DFT results

Within r2SCAN meta-GGA, the (041) surface of BaPdCd2 (Cmcm) is found to have a surface energy of 0.69 J/m².
calcium orthoborate (Pnnm) was studied in r2SCAN meta-GGA, where its energy of formation equals -3.12 eV per atom. As measured, Ca3(BO3)2 (R-3c) has a formation enthalpy of -3429.1 kJ/mol (298 K).
Within HSE06 hybrid DFT, Si3P4 (I-42m) (temperature: 300) is found to have a lattice thermal conductivity along c at 300 K by the Boltzmann equation in HSE06 of 38.20 W/(m K).
Sr3Sc2Ge3O12 (Ia-3d) was studied in a fit to the RPA's screening (on r2SCAN's bands), where its inverse range of the screening equals 1.40 Å⁻¹.
WMn2Ni9 (P4/mmm) was studied in r2SCAN meta-GGA, where its largest atomic moment equals 3.67 μB, its magnetisation equals 0.00 T, its size of the spin polarisation at Fermi level equals 0.00 % and its lead of parallel spins over the best other order equals -4 meV per magnetic atom.
SrCo2In9 (P6/mmm) was studied in r2SCAN meta-GGA, where its net moment equals 0.00 μB per atom.
Within r2SCAN with the coupling to phonons, Sc2ZnN (Cmcm) is found to have a Sommerfeld coefficient γ in r2SCAN, with any correction for spin-orbit coupling of 5.90 mJ/(mol K²).
Within DD-RSH-CAM with spin-orbit coupling, NaLiTe (Pnma) is found to have a calculated band gap of 3.63 eV.
MgBe2Se3 (Cc) was studied in r2SCAN meta-GGA, where its mean electron mass equals 0.39 electron masses.
CsLaZnTe3 (Cmcm) was studied in r2SCAN meta-GGA, where its density equals 5.01 g/cm³, its energy above competing phases equals -5 meV/atom and its cohesive energy equals 3.52 eV/atom. Experimentally, it has a density of 5.248 g/cm³ (orthorhombic, 153 K, calculated from X-ray cell).
NaCaPt4 (F-43m) was studied in G0W0 from r2SCAN, where its lifetime of electrons at 2 eV by G0W0 equals 7.2 fs, its inelastic mean free path of electrons at 2 eV by G0W0 equals 3.8 nm, its inelastic mean free path of electrons at 5 eV by G0W0 equals 0.7 nm, its lifetime of holes at 2 eV by G0W0 equals 5.3 fs and its inelastic mean free path of holes at 2 eV by G0W0 equals 1.8 nm.
Within r2SCAN meta-GGA, NaSc2AsTe2 (P-3m1) (no spin) is found to have an energy of formation of -1.44 eV per atom.